DFT results

We ran r2SCAN+rVV10 on the etch step (*Si)3Si• + Br2(g) → (*Si)3SiBr + Br(g) (the dangling bond taking Br from Br2) on Si(111) with every top Si atom bearing a single F (1.15 nm² supercell) (remark: not checked against measurements; without the halogen atom's spin-orbit coupling) and found that its adsorption energy before reaction (negative if bound) is -0.40 eV, its reaction energy (from the separated reactants to the separated products) is -1.40 eV and its reaction energy (from the separated reactants to the adsorbed products, before desorption) is -1.64 eV. When the reaction O-SiH(NMe2)2* + H → O-SiH(NMe2)* + HNMe2 (ligand's removal by a hydrogen atom; following O-H* + SiH(NMe2)3 → O-SiH(NMe2)2* + HNMe2; the grafted Si is bonded to one O of the surface) on hydroxylated α-cristobalite SiO$_{2}$(101) with 4.9 single silanols per nm² (1.63 nm² supercell) is calculated with r2SCAN+rVV10 (remark: not checked against measurements), the adsorption energy before reaction (negative if bound) is -0.13 eV and the reaction energy (from the separated reactants to the separated products) is 0.24 eV.